DFT results

According to r2SCAN+rVV10, a surface Mg atom (bonded to 5 O, and to Cl of the adsorbate; 0.1 Å above the adsorbate-free surface's top heavy atom) beside the adsorbed product of the step TiCl4 → TiCl3* + Cl* on bare, unpassivated (100) MgO (surface coverage 0.71 nm⁻²) (remark: the product may have lower forms) has a shortest Mg-O bond distance of 2.04 angstrom, a largest bond length d(Mg–O) of 2.23 angstrom and a Mg(surface)-Cl(adsorbate) bond distance of 2.60 angstrom.